At the mBJ level, a Mo-on-vanadium substitution in KVH3 (No. 221) (1 out of 8) shows a calculated widest gap in the density of states around EF of 2.055 eV and a calculated gap between the highest occupied and lowest unoccupied levels of 0.000 eV.
At the DFT (PBE) level, a C-on-N substitution (site 1 of 6) in GaAl5N6 (No. 8) (16.7% C doping) shows a calculated widest gap in the density of states around EF of 2.366 eV and a calculated gap between the highest occupied and lowest unoccupied levels of 0.000 eV.
At the HSE06@PBE level, HfSn3C4 (No. 215) shows a calculated widest gap in the density of states around EF of 2.706 eV and a calculated gap between the highest occupied and lowest unoccupied levels of 2.706 eV.
At the PW91 level, a neutral Ti vacancy (site 3 of 3) in ordered Zr0.25Ti0.75O2 (No. 8) (supercell size: 36 atoms) shows a calculated widest gap in the density of states around EF of 1.398 eV and a calculated gap between the highest occupied and lowest unoccupied levels of 0.000 eV.